Calculations on BaSiS3 [C2/m] with mTASK yield a threshold energy for strong absorption (10 per micrometer) of 5.290 eV, a 589 nm reflectivity of 11.32 %, an optical constant n at 589 nm of 2.014, an absorption index k at 589 nm of 0.000, an optical constant n at 193 nm of 2.502 and an absorption index k at 193 nm of 0.546.
Calculations on a 2D form of SnMoSe3Te [No. 6] (1 layer) with HSE06 (remark: doubtful: it includes the strain energy of another functional's geometry) yield a formation enthalpy of -0.18 eV atom⁻¹.
Calculations on Cd6Se4TeS [No. 21] with LDA (remark: doubtful: it includes the strain energy of another functional's geometry) yield a formation enthalpy of -0.51 eV atom⁻¹.
With MS0, we obtain for Vac_{Mg}⁰ in magnesium mercury selenide MgHgSe2 [No. 122] (32-atom cell, from the pure elements) (remark: doubtful: it includes the strain energy of another functional's geometry) a formation energy E_f of 4.95 eV.